Simulation summary

## GaAs, (V_Ga–Sn_Ga) defect complex, lowest-energy structure taken separately for each charge
r²SCAN results
relaxation volume (charge -2, Fermi level at the valence band top): -4.8 Å³
relaxation volume (charge -2, Fermi level at the conduction band bottom): -40.2 Å³
slope of the formation energy with tensile biaxial strain in the (001) plane (charge -2, Fermi level at the valence band top, minimum over orientations): 22 meV/%
slope of the formation energy with tensile biaxial strain in the (001) plane (charge -2, Fermi level at the valence band top, maximum over orientations): 30 meV/%
slope of the formation energy with tensile strain under uniaxial stress along [110] (charge -2, Fermi level at the valence band top, minimum over orientations): 7 meV/%
slope of the formation energy with tensile strain under uniaxial stress along [110] (charge -2, Fermi level at the valence band top, maximum over orientations): 17 meV/%

## 4H-SiC, (Mg_Si–Be_Si) defect complex, lowest-energy structure taken separately for each charge
r²SCAN results
remark: not checked against measurements
relaxation volume (charge 0): 5.8 Å³
slope of the formation energy with tensile biaxial strain in the (001) plane (charge 0): -112 meV/%
slope of the formation energy with tensile strain under uniaxial stress along [100] (charge 0, minimum over orientations): -87 meV/%
slope of the formation energy with tensile strain under uniaxial stress along [100] (charge 0, maximum over orientations): 13 meV/%

## m-HfO₂, (Sr_Hf–S_O) defect complex, lowest-energy structure taken separately for each charge
r²SCAN results
remark: not checked against measurements
relaxation volume (charge +2, Fermi level at the valence band top): 18.0 Å³
relaxation volume (charge +2, Fermi level at the conduction band bottom): 19.8 Å³
slope of the formation energy with tensile biaxial strain in the (001) plane (charge +2, Fermi level at the valence band top): -380 meV/%
slope of the formation energy with tensile strain under uniaxial stress along [100] (charge +2, Fermi level at the valence band top): -127 meV/%

## Ge, (P_Ge–Bi_Ge) defect complex, lowest-energy structure taken separately for each charge
HSE06 results
remark: the pair may not be bound
relaxation volume (charge +2, Fermi level at the valence band top): 15.1 Å³
relaxation volume (charge +2, Fermi level at the conduction band bottom): 31.3 Å³
slope of the formation energy with tensile biaxial strain in the (001) plane (charge +2, Fermi level at the valence band top): -89 meV/%
slope of the formation energy with tensile strain under uniaxial stress along [110] (charge +2, Fermi level at the valence band top): -43 meV/%

## GaP, Auᵢ center, in the lowest-lying minimum on its diffusion path
HSE06 results
remark: a rival form or path lies close; not checked against measurements
relaxation volume (charge -1, Fermi level at the valence band top): 23.1 Å³
relaxation volume (charge -1, Fermi level at the conduction band bottom): 26.3 Å³

## AlN, (Mg_Al–Mg_Al) defect complex, lowest-energy structure taken separately for each charge
DD-r2SCAN results
remark: not checked against measurements
relaxation volume (charge 0): 10.6 Å³
slope of the formation energy with tensile biaxial strain in the (001) plane (charge 0): -369 meV/%
slope of the formation energy with tensile strain under uniaxial stress along [100] (charge 0, minimum over orientations): -136 meV/%
slope of the formation energy with tensile strain under uniaxial stress along [100] (charge 0, maximum over orientations): -129 meV/%

## c-BN, Taᵢ center, in the lowest-lying minimum on its diffusion path
HSE06 results
remark: not checked against measurements
relaxation volume (charge +2, Fermi level at the valence band top): 25.4 Å³
relaxation volume (charge +2, Fermi level at the conduction band bottom): 26.5 Å³

## corundum (Al₂O₃), (N_O–Ca_Al) defect complex, lowest-energy structure taken separately for each charge
r²SCAN results
remark: not checked against measurements
relaxation volume (charge -1, Fermi level at the valence band top): 14.9 Å³
relaxation volume (charge -1, Fermi level at the conduction band bottom): 7.0 Å³